Computed values

When an In atom (neighbours O at 2.10, 2.11, 2.12 and 2.27 Å; nearest metal In at 2.92 Å; 1.49 Å from the defect) at an O vacancy (charge +1; the missing O was bonded to 3 In and 1 Ga; nearest metals In at 1.5 Å, In at 2.1 Å, In at 2.4 Å, Ga at 2.8 Å and In at 3.6 Å) in a-InGaZnO4 model prepared by cooling at 270 K/ps is calculated with LAK on r²SCAN geometries (remark: not checked against measurements; a learned potential made the glass; the isotropic part lacks core polarization; this form is never the stable one in HSE06), the isotropic hyperfine interaction with the indium-115 nucleus is 1015 MHz, the principal ¹¹⁵In hyperfine coupling constant of least magnitude is 978 MHz, the principal ¹¹⁵In hyperfine coupling constant of intermediate magnitude is 986 MHz and the strongest principal hyperfine coupling to the indium-115 nucleus is 1080 MHz. When an In atom (neighbours O at 2.08, 2.15, 2.16 and 2.18 Å; nearest metal In at 2.99 Å; 2.9 Å from the defect) with the most spin in its sphere at an O vacancy holding one H (charge 0; as H on metal; the missing O was bonded to 4 In; nearest metals In at 1.9 Å, In at 2.3 Å, Zn at 2.6 Å, In at 2.8 Å and In at 2.9 Å) in amorphous InGaZnO_x (In/Ga/Zn molar ratio 10/1/1) is calculated with HSE06 on r²SCAN geometries (remark: not checked against measurements; a learned potential made the glass; it may ionize in a larger cell; this method's Ga and In couplings were 30 to 70% too small in two measured radicals; the isotropic part lacks core polarization; this form is never the stable one in HSE06), the isotropic hyperfine interaction with the indium-115 nucleus is 2946 MHz, the principal ¹¹⁵In hyperfine coupling constant of least magnitude is 2858 MHz, the principal ¹¹⁵In hyperfine coupling constant of intermediate magnitude is 2862 MHz and the strongest principal hyperfine coupling to the indium-115 nucleus is 3117 MHz. We ran r2SCAN meta-GGA on an In atom (neighbours O at 2.08, 2.08, 2.17, 2.22 and 2.29 Å; H at 2.38 Å; nearest metal Ga at 3.06 Å; 2.38 Å from the defect) at an O vacancy holding two H (charge +1; as H2; the missing O was bonded to 1 In and 2 Ga; nearest metals Ga at 1.9 Å, Ga at 2.2 Å, In at 2.4 Å, Ga at 3.3 Å and Ga at 3.6 Å) in amorphous In-Ga oxide (In:Ga = 1:5) (remark: not checked against measurements; a learned potential made the glass; this method's Ga and In couplings were 30 to 70% too small in two measured radicals; the isotropic part lacks core polarization; this form is never the stable one in HSE06) and found that its isotropic hyperfine interaction with the indium-115 nucleus is 226 MHz, its principal ¹¹⁵In hyperfine coupling constant of least magnitude is 212 MHz, its principal ¹¹⁵In hyperfine coupling constant of intermediate magnitude is 214 MHz and its strongest principal hyperfine coupling to the indium-115 nucleus is 253 MHz. When an In atom (neighbours O at 2.06, 2.09, 2.12, 2.17 and 2.29 Å; nearest metal In at 3.00 Å; 2.29 Å from the defect) at an O vacancy (charge +1; the missing O was bonded to 2 In and 2 Zn; nearest metals In at 2.3 Å, In at 2.3 Å, Zn at 2.7 Å, Zn at 3.1 Å and In at 3.7 Å) in amorphous InGaZnO_x (In/Ga/Zn molar ratio 2/1/2) is calculated with r2SCAN meta-GGA (remark: not checked against measurements; a learned potential made the glass; it may ionize in a larger cell; this method's Ga and In couplings were 30 to 70% too small in two measured radicals; the isotropic part lacks core polarization; this form is never the stable one in HSE06), the isotropic hyperfine interaction with the indium-115 nucleus is 253 MHz, the principal ¹¹⁵In hyperfine coupling constant of least magnitude is 248 MHz, the principal ¹¹⁵In hyperfine coupling constant of intermediate magnitude is 249 MHz and the strongest principal hyperfine coupling to the indium-115 nucleus is 262 MHz.